Li2Cu(AsO4)(CO3) (space group P21/m) | DFT (r2SCAN) | ⟨V_Bader⟩(Li) 3.5 Å3 | ⟨V_Bader⟩(Cu) 8.6 Å3 | ⟨V_Bader⟩(C) 3.3 Å3 | ⟨V_Bader⟩(As) 7.6 Å3 | ⟨V_Bader⟩(O) 15.6 Å3
Pb5Bi2S8 (space group P-3m1) | r2SCAN+rVV10 | ⟨V_Bader⟩(Pb) 24.1 Å3 | ⟨V_Bader⟩(Bi) 23.1 Å3 | ⟨V_Bader⟩(S) 28.2 Å3
ZnTe (space group P-3m1) | r2SCAN+rVV10 | ⟨V_Bader⟩(Zn) 15.7 Å3 | ⟨V_Bader⟩(Te) 40.7 Å3
Y3ZnC3 (space group Pmma) | r2SCAN+rVV10 | ⟨V_Bader⟩(Y) 16.0 Å3 | ⟨V_Bader⟩(Zn) 27.6 Å3 | ⟨V_Bader⟩(C) 16.1 Å3
Y2NiGa3 (space group P3m1) | DFT (r2SCAN) | ⟨V_Bader⟩(Y) 15.9 Å3 | ⟨V_Bader⟩(Ni) 19.6 Å3 | ⟨V_Bader⟩(Ga) 22.1 Å3
La2MgZr (space group P4/mmm, tetragonal) | DFT (r2SCAN) | ⟨V_Bader⟩(La) 30.6 Å3 | ⟨V_Bader⟩(Mg) 27.3 Å3 | ⟨V_Bader⟩(Zr) 31.3 Å3
Mg17PtAl11 (space group Cm, monoclinic) | DFT (r2SCAN) | ⟨V_Bader⟩(Mg) 7.9 Å3 | ⟨V_Bader⟩(Pt) 47.5 Å3 | ⟨V_Bader⟩(Al) 34.4 Å3
BaPd2S3 (space group P41212, tetragonal) | DFT (r2SCAN) | ⟨V_Bader⟩(Ba) 28.5 Å3 | ⟨V_Bader⟩(Pd) 20.1 Å3 | ⟨V_Bader⟩(S) 24.9 Å3
C14H8Mn2N12W (space group P-1, triclinic) | r2SCAN+rVV10 | ⟨V_Bader⟩(Mn) 12.3 Å3 | ⟨V_Bader⟩(W) 10.7 Å3 | ⟨V_Bader⟩(C) 9.9 Å3 | ⟨V_Bader⟩(N) 18.8 Å3 | ⟨V_Bader⟩(H) 5.5 Å3
Y3Au2Cd3 (space group P-62m, hexagonal) | DFT (r2SCAN) | ⟨V_Bader⟩(Y) 16.5 Å3 | ⟨V_Bader⟩(Au) 29.6 Å3 | ⟨V_Bader⟩(Cd) 27.8 Å3
SmCdTl (space group P63/mmc, hexagonal) | DFT (r2SCAN) | ⟨V_Bader⟩(Sm) 21.9 Å3 | ⟨V_Bader⟩(Cd) 24.7 Å3 | ⟨V_Bader⟩(Tl) 31.5 Å3
Ti2GaSi (space group Amm2) | DFT (r2SCAN) | ⟨V_Bader⟩(Ti) 11.2 Å3 | ⟨V_Bader⟩(Ga) 19.1 Å3 | ⟨V_Bader⟩(Si) 20.7 Å3
Rb4Np3PuO12 (space group C2/m, monoclinic) | r2SCAN+U | ⟨V_Bader⟩(Rb) 22.3 Å3 | ⟨V_Bader⟩(Np) 14.8 Å3 | ⟨V_Bader⟩(Pu) 16.3 Å3 | ⟨V_Bader⟩(O) 14.6 Å3
Y2Ni3RhAs4 (space group P-4m2) | DFT (r2SCAN) | ⟨V_Bader⟩(Y) 15.1 Å3 | ⟨V_Bader⟩(Ni) 13.2 Å3 | ⟨V_Bader⟩(Rh) 18.3 Å3 | ⟨V_Bader⟩(As) 18.8 Å3
Rb2PdPoO6 (space group P-3m1, trigonal) | DFT (r2SCAN) | ⟨V_Bader⟩(Rb) 26.7 Å3 | ⟨V_Bader⟩(Pd) 11.3 Å3 | ⟨V_Bader⟩(Po) 13.7 Å3 | ⟨V_Bader⟩(O) 17.0 Å3
BaSrMgAsP (space group Cmc21, orthorhombic) | r2SCAN+rVV10 | ⟨V_Bader⟩(Ba) 28.9 Å3 | ⟨V_Bader⟩(Sr) 21.6 Å3 | ⟨V_Bader⟩(Mg) 7.4 Å3 | ⟨V_Bader⟩(As) 42.0 Å3 | ⟨V_Bader⟩(P) 46.5 Å3
Ca4NTe2 (space group I4/mmm, tetragonal) | r2SCAN+rVV10 | ⟨V_Bader⟩(Ca) 14.6 Å3 | ⟨V_Bader⟩(N) 18.8 Å3 | ⟨V_Bader⟩(Te) 50.9 Å3
Hf3TaMn8 (space group P1) | DFT (r2SCAN) | ⟨V_Bader⟩(Hf) 15.2 Å3 | ⟨V_Bader⟩(Ta) 18.6 Å3 | ⟨V_Bader⟩(Mn) 15.1 Å3
Nb3Rh2Ir3 (space group Immm) | DFT (r2SCAN) | ⟨V_Bader⟩(Nb) 12.3 Å3 | ⟨V_Bader⟩(Rh) 15.1 Å3 | ⟨V_Bader⟩(Ir) 18.5 Å3
BaB2S4 (space group Cc, monoclinic) | DFT (r2SCAN) | ⟨V_Bader⟩(Ba) 27.9 Å3 | ⟨V_Bader⟩(B) 3.9 Å3 | ⟨V_Bader⟩(S) 28.9 Å3
KTa5O13 (space group Pbcm, orthorhombic) | DFT (r2SCAN) | ⟨V_Bader⟩(K) 20.1 Å3 | ⟨V_Bader⟩(Ta) 9.2 Å3 | ⟨V_Bader⟩(O) 14.2 Å3
NASICON-type LiTi2(PO4)3 | DFT (r2SCAN) | ⟨V_Bader⟩(Li) 3.7 Å3 | ⟨V_Bader⟩(Ti) 6.7 Å3 | ⟨V_Bader⟩(P) 2.8 Å3 | ⟨V_Bader⟩(O) 15.9 Å3
BaAg2SnF8 (space group P2/m) | DFT (r2SCAN) | ⟨V_Bader⟩(Ag) 20.6 Å3 | ⟨V_Bader⟩(Ba) 24.6 Å3 | ⟨V_Bader⟩(Sn) 9.4 Å3 | ⟨V_Bader⟩(F) 14.5 Å3
WRhPt4 (space group Pmmm, orthorhombic) | DFT (r2SCAN) | ⟨V_Bader⟩(W) 12.7 Å3 | ⟨V_Bader⟩(Rh) 13.8 Å3 | ⟨V_Bader⟩(Pt) 15.9 Å3
BaCuSiTe3 (space group Pc, monoclinic) | r2SCAN+rVV10 | ⟨V_Bader⟩(Ba) 28.2 Å3 | ⟨V_Bader⟩(Cu) 16.1 Å3 | ⟨V_Bader⟩(Si) 16.1 Å3 | ⟨V_Bader⟩(Te) 41.8 Å3
C9H25NOPbSi2 (space group P-1) | r2SCAN+rVV10 | ⟨V_Bader⟩(N) 19.4 Å3 | ⟨V_Bader⟩(H) 7.4 Å3 | ⟨V_Bader⟩(Pb) 27.5 Å3 | ⟨V_Bader⟩(Si) 4.1 Å3 | ⟨V_Bader⟩(C) 12.3 Å3 | ⟨V_Bader⟩(O) 13.4 Å3
IrGa3 (space group Imm2, orthorhombic) | DFT (r2SCAN) | ⟨V_Bader⟩(Ir) 20.7 Å3 | ⟨V_Bader⟩(Ga) 14.5 Å3
HgO2 (space group C2/m, monoclinic) | r2SCAN+rVV10 | ⟨V_Bader⟩(Hg) 20.0 Å3 | ⟨V_Bader⟩(O) 11.3 Å3
BaSr12 (space group I4/m, tetragonal) | DFT (r2SCAN) | ⟨V_Bader⟩(Ba) 52.4 Å3 | ⟨V_Bader⟩(Sr) 58.6 Å3
C8H8OS2 (space group P-1, triclinic) | r2SCAN+rVV10 | ⟨V_Bader⟩(C) 9.2 Å3 | ⟨V_Bader⟩(H) 6.5 Å3 | ⟨V_Bader⟩(O) 15.7 Å3 | ⟨V_Bader⟩(S) 25.0 Å3
YRh6In5 (space group Cmmm, orthorhombic) | DFT (r2SCAN) | ⟨V_Bader⟩(Y) 13.1 Å3 | ⟨V_Bader⟩(Rh) 18.8 Å3 | ⟨V_Bader⟩(In) 15.5 Å3
Ti2AuAl (space group P4/mmm, tetragonal) | DFT (r2SCAN) | ⟨V_Bader⟩(Ti) 11.8 Å3 | ⟨V_Bader⟩(Au) 27.8 Å3 | ⟨V_Bader⟩(Al) 14.1 Å3